SiO2 on 4H-SiC(1-100), Si atom (bonded to 4 O at 1.59 to 1.65 Å; 3.3 Å from the defect's centre; 2.0 Å into the amorphous SiO2 from the interface) at a Si dangling bond (backed by three C) (charge 0; spin moment 1 μB; 0.4 Å into the 4H-SiC from the interface) in a stack / PBEsol ΔSCF on HSE06 geometries (remark: atoms' shifts narrowly missed their lab check; one small model of the interface; the mean of any spin-split line; the frozen core made Si's shifts 12% too large in test molecules; includes this model's interface dipole) / Si 2p BE shift (reference: mean peak position inside defect-free 4H-SiC): 1.83 eV
a-HfO2/a-SiO2 stack, Si atom (bonded to 4 O at 1.61 to 1.67 Å; 2.6 Å from the defect's centre; 0.2 Å into the amorphous HfO2 from the interface) at interstitial H (charge +1; 0.9 Å into the amorphous SiO2 from the interface) in a stack / r2SCAN ΔSCF on HSE06 geometries (remark: atoms' shifts narrowly missed their lab check; one small model of the interface; the frozen core made Si's shifts 12% too large in test molecules) / Si 2p core-level shift relative to the same atom in the defect-free structure: 0.38 eV
SiO2 on Si(110), Si atom (bonded to 1 P at 2.34 Å and 3 Si at 2.35 to 2.40 Å; bonded to the added P; 0.8 Å into the Si from the interface) at a Si dangling bond (backed by two O and one Si) with P in place of the Si (charge 0; 1.5 Å into the amorphous SiO2 from the interface) in a stack / r2SCAN ΔSCF on HSE06 geometries (remark: atoms' shifts narrowly missed their lab check; one small model of the interface; the frozen core made Si's shifts 12% too large in test molecules) / silicon 2p core-electron binding energy relative to its average inside the Si with the defect absent: -0.13 eV